Simulation summary

Crystal & Symmetry & Theory & Volume [Å³ per atom] \\
\hline
Al$_{4}$Ni$_{2}$IrRu & Pmm2 & MS-B86bl & 12.7 \\
TcBa$_{2}$H$_{7}$ & Cm & HSE06 & 14.2 \\